DFT results

compound, symmetry, functional, result
Ag5Pt5Sr2, Pmmm, r²SCAN, mean Bader basin volume V_Bader of Sr 18.3 Å3; mean Bader basin volume V_Bader of Pt 22.2 Å3; mean Bader basin volume V_Bader of Ag 18.0 Å3
Al2Ge8Sc11, I4/mmm, r²SCAN, mean Bader basin volume V_Bader of Sc 11.9 Å3; mean Bader basin volume V_Bader of Al 19.8 Å3; mean Bader basin volume V_Bader of Ge 29.3 Å3
C8H6BrNS2, P21, r²SCAN+rVV10, mean Bader basin volume V_Bader of C 10.0 Å3; mean Bader basin volume V_Bader of H 6.2 Å3; mean Bader basin volume V_Bader of N 15.3 Å3; mean Bader basin volume V_Bader of S 25.5 Å3; mean Bader basin volume V_Bader of Br 34.2 Å3
VRh2Ir, Ama2, r²SCAN, mean Bader basin volume V_Bader of V 8.8 Å3; mean Bader basin volume V_Bader of Rh 14.5 Å3; mean Bader basin volume V_Bader of Ir 16.3 Å3
Cr2MnO24P6Ti3, P1, r²SCAN+U, mean Bader basin volume V_Bader of Mn 9.6 Å3; mean Bader basin volume V_Bader of Cr 11.9 Å3; mean Bader basin volume V_Bader of Ti 6.9 Å3; mean Bader basin volume V_Bader of P 2.8 Å3; mean Bader basin volume V_Bader of O 15.4 Å3
C14H10ClN3S2, P21, r²SCAN+rVV10, mean Bader basin volume V_Bader of C 10.2 Å3; mean Bader basin volume V_Bader of H 6.0 Å3; mean Bader basin volume V_Bader of N 16.8 Å3; mean Bader basin volume V_Bader of S 25.6 Å3; mean Bader basin volume V_Bader of Cl 27.9 Å3
ordered ZrIn0.8Al0.2, P4/mmm, r²SCAN, mean Bader basin volume V_Bader of Zr 18.3 Å3; mean Bader basin volume V_Bader of In 25.4 Å3; mean Bader basin volume V_Bader of Al 21.1 Å3
AlPdZn2, P4/mmm, r²SCAN, mean Bader basin volume V_Bader of Pd 20.1 Å3; mean Bader basin volume V_Bader of Zn 13.6 Å3; mean Bader basin volume V_Bader of Al 9.0 Å3
Sn3Ti13, Amm2, r²SCAN, mean Bader basin volume V_Bader of Ti 15.4 Å3; mean Bader basin volume V_Bader of Sn 28.4 Å3
Ir4Ti11Zn9, Cmmm, r²SCAN, mean Bader basin volume V_Bader of Ti 11.3 Å3; mean Bader basin volume V_Bader of Ir 22.3 Å3; mean Bader basin volume V_Bader of Zn 17.9 Å3
AsPRu2Sr, I4mm, r²SCAN, mean Bader basin volume V_Bader of Sr 18.7 Å3; mean Bader basin volume V_Bader of Ru 17.9 Å3; mean Bader basin volume V_Bader of As 21.8 Å3; mean Bader basin volume V_Bader of P 19.3 Å3
Au3Ca2Ga, Fmmm, r²SCAN, mean Bader basin volume V_Bader of Ca 13.6 Å3; mean Bader basin volume V_Bader of Au 28.6 Å3; mean Bader basin volume V_Bader of Ga 19.7 Å3
MgCo5Zn7, Imm2, r²SCAN, mean Bader basin volume V_Bader of Mg 6.2 Å3; mean Bader basin volume V_Bader of Co 13.4 Å3; mean Bader basin volume V_Bader of Zn 14.4 Å3
Zr3Zn3N, Fd-3m, r²SCAN, mean Bader basin volume V_Bader of Zr 15.4 Å3; mean Bader basin volume V_Bader of Zn 17.3 Å3; mean Bader basin volume V_Bader of N 12.2 Å3
Y2AuAl2, C2/m, r²SCAN, mean Bader basin volume V_Bader of Y 17.4 Å3; mean Bader basin volume V_Bader of Au 34.7 Å3; mean Bader basin volume V_Bader of Al 21.9 Å3
SrAg2Al10, Fmmm, r²SCAN, mean Bader basin volume V_Bader of Sr 18.6 Å3; mean Bader basin volume V_Bader of Ag 22.6 Å3; mean Bader basin volume V_Bader of Al 17.2 Å3
Am2Fr2KO14Si4, Cmmm, r²SCAN, mean Bader basin volume V_Bader of Fr 38.4 Å3; mean Bader basin volume V_Bader of K 17.8 Å3; mean Bader basin volume V_Bader of Am 15.3 Å3; mean Bader basin volume V_Bader of Si 2.8 Å3; mean Bader basin volume V_Bader of O 16.8 Å3
In2MgSrZn, I-4m2, r²SCAN, mean Bader basin volume V_Bader of Sr 21.6 Å3; mean Bader basin volume V_Bader of Mg 8.5 Å3; mean Bader basin volume V_Bader of Zn 24.3 Å3; mean Bader basin volume V_Bader of In 37.8 Å3
Re3S6Tl2, C2/c, r²SCAN, mean Bader basin volume V_Bader of Tl 28.8 Å3; mean Bader basin volume V_Bader of Re 13.4 Å3; mean Bader basin volume V_Bader of S 24.2 Å3
CdPo, F-43m, r²SCAN+rVV10, mean Bader basin volume V_Bader of Cd 26.8 Å3; mean Bader basin volume V_Bader of Po 48.6 Å3
La2Pd12Si7, P-3, r²SCAN, mean Bader basin volume V_Bader of La 20.0 Å3; mean Bader basin volume V_Bader of Pd 17.5 Å3; mean Bader basin volume V_Bader of Si 12.8 Å3
SrCaZn, P4/nmm, r²SCAN, mean Bader basin volume V_Bader of Sr 29.9 Å3; mean Bader basin volume V_Bader of Ca 20.2 Å3; mean Bader basin volume V_Bader of Zn 51.0 Å3
As2La2OSc2, I4/mmm, r²SCAN, mean Bader basin volume V_Bader of La 26.0 Å3; mean Bader basin volume V_Bader of Sc 11.1 Å3; mean Bader basin volume V_Bader of As 31.0 Å3; mean Bader basin volume V_Bader of O 12.3 Å3
Ba2CeO6Sn, Fm-3m, r²SCAN, mean Bader basin volume V_Bader of Ba 23.6 Å3; mean Bader basin volume V_Bader of Ce 14.8 Å3; mean Bader basin volume V_Bader of Sn 9.7 Å3; mean Bader basin volume V_Bader of O 14.3 Å3
Mn4NbW, P-3m1, r²SCAN, mean Bader basin volume V_Bader of Nb 15.5 Å3; mean Bader basin volume V_Bader of W 18.2 Å3; mean Bader basin volume V_Bader of Mn 12.6 Å3
Mg5Rh6Sn, Cmmm, r²SCAN, mean Bader basin volume V_Bader of Mg 5.1 Å3; mean Bader basin volume V_Bader of Rh 23.1 Å3; mean Bader basin volume V_Bader of Sn 15.9 Å3
LaP2Pd5, Immm, r²SCAN, mean Bader basin volume V_Bader of La 20.8 Å3; mean Bader basin volume V_Bader of Pd 17.0 Å3; mean Bader basin volume V_Bader of P 14.7 Å3
CaPdSi3, I4mm, r²SCAN, mean Bader basin volume V_Bader of Ca 13.3 Å3; mean Bader basin volume V_Bader of Pd 22.2 Å3; mean Bader basin volume V_Bader of Si 17.5 Å3
Co2GaHf2, Immm, r²SCAN, mean Bader basin volume V_Bader of Hf 14.5 Å3; mean Bader basin volume V_Bader of Co 16.2 Å3; mean Bader basin volume V_Bader of Ga 16.3 Å3
CsCuGaF6, Imma, r²SCAN+U, mean Bader basin volume V_Bader of Cs 36.9 Å3; mean Bader basin volume V_Bader of Cu 8.7 Å3; mean Bader basin volume V_Bader of Ga 6.4 Å3; mean Bader basin volume V_Bader of F 14.1 Å3
SrTeO3·H2O, P21/c, r²SCAN+rVV10, mean Bader basin volume V_Bader of Sr 17.0 Å3; mean Bader basin volume V_Bader of H 1.6 Å3; mean Bader basin volume V_Bader of Te 20.6 Å3; mean Bader basin volume V_Bader of O 16.8 Å3
La6P2S3Se, C2/m, r²SCAN+rVV10, mean Bader basin volume V_Bader of La 22.6 Å3; mean Bader basin volume V_Bader of P 31.6 Å3; mean Bader basin volume V_Bader of Se 32.0 Å3; mean Bader basin volume V_Bader of S 29.1 Å3